Computed values

| Formula | System | Theory | Remark | Indium 3d core-level binding energy minus its mean value in the film without defects [eV] |
|---|---|---|---|---|
| a-InGaZnO4 (cooling rate 3 K/ps) | In atom (with a share of the trapped electrons; neighbours O at 2.11, 2.21, 2.23 and 2.35 Å; nearest metal Zn at 2.58 Å; 2.5 Å from the defect) at interstitial H (charge -1; as a hydroxyl; nearest metals In at 2.5 Å, In at 2.5 Å, In at 2.7 Å, Zn at 2.8 Å and Zn at 2.8 Å) | r2SCAN ΔSCF | not checked against measurements; a learned potential made the glass; it may ionize in a larger cell; metals trap two of the electrons, and in HSE06 such forms are almost never as stable as charge +1; includes a lasting rearrangement of the glass; without the cell's charged background, about 0.2 eV higher per unit of positive charge | -0.79 |